{"formula": "amorphous In-Ga-Zn oxide (In:Ga:Zn = 3:1:1)", "case": "metal atom (of those within 4 Å) whose 1s level changes most at interstitial H (charge +1)", "xc": "r2SCAN meta-GGA", "remark": "such values missed their lab check; a learned potential made the glass; some sites include a lasting rearrangement of the glass", "average magnitude of C_Q(⁶⁷Zn) over 6 such Zn sites [MHz]": 33.9, "unsigned ⁶⁷Zn QCC (C_Q), min. over 6 Zn sites [MHz]": 16.4, "⁶⁷Zn NMR quadrupolar coupling magnitude abs(C_Q), highest of 6 Zn sites [MHz]": 48.1, "1σ spread in the magnitude of C_Q(⁶⁷Zn) across 6 Zn sites [MHz]": 10.8}
{"formula": "amorphous In-Ga-Zn oxide (In:Ga:Zn = 1:1:4)", "case": "metal with a share of the trapped electrons at an O vacancy holding one H (charge -1; with two electrons trapped on metals)", "xc": "r2SCAN meta-GGA", "remark": "such values missed their lab check; a learned potential made the glass; most sites may ionize in a larger cell; some sites include a lasting rearrangement of the glass; most sites are probably less stable than at charge +1", "average magnitude of C_Q(⁶⁷Zn) over 14 such Zn sites [MHz]": 24.9, "unsigned ⁶⁷Zn QCC (C_Q), min. over 14 Zn sites [MHz]": 11.5, "⁶⁷Zn NMR quadrupolar coupling magnitude abs(C_Q), highest of 14 Zn sites [MHz]": 43.6, "1σ spread in the magnitude of C_Q(⁶⁷Zn) across 14 Zn sites [MHz]": 11.4, "average absolute quadrupolar coupling constant C_Q of Zn-67, 9 sites bonded to 3 O [MHz]": 20.2}
{"formula": "a-In–Ga–Zn–O with cation ratio In:Ga:Zn = 3:1:2", "case": "nearest metal to an H on metal at an O vacancy holding two H (charge 0)", "xc": "LAK on r²SCAN geometries", "remark": "such values missed their lab check; a learned potential made the glass; some sites include a lasting rearrangement of the glass", "average magnitude of C_Q(⁶⁷Zn) over 5 such Zn sites [MHz]": 23.0, "unsigned ⁶⁷Zn QCC (C_Q), min. over 5 Zn sites [MHz]": 10.9, "⁶⁷Zn NMR quadrupolar coupling magnitude abs(C_Q), highest of 5 Zn sites [MHz]": 36.1, "1σ spread in the magnitude of C_Q(⁶⁷Zn) across 5 Zn sites [MHz]": 9.7}
{"formula": "non-crystalline In-Zn oxide of metal composition In:Zn = 1:2", "case": "metal atom (of those within 4 Å) whose 1s level changes most at interstitial H (charge +1)", "xc": "LAK on r²SCAN geometries", "remark": "such values missed their lab check; a learned potential made the glass; some sites aren't minima in HSE06; some sites include a lasting rearrangement of the glass", "average magnitude of C_Q(⁶⁷Zn) over 21 such Zn sites [MHz]": 23.6, "unsigned ⁶⁷Zn QCC (C_Q), min. over 21 Zn sites [MHz]": 8.7, "⁶⁷Zn NMR quadrupolar coupling magnitude abs(C_Q), highest of 21 Zn sites [MHz]": 52.6, "1σ spread in the magnitude of C_Q(⁶⁷Zn) across 21 Zn sites [MHz]": 10.0, "average absolute quadrupolar coupling constant C_Q of Zn-67, 17 sites bonded to 4 O [MHz]": 22.2, "average absolute quadrupolar coupling constant C_Q of Zn-67, 3 sites bonded to 5 O [MHz]": 22.3}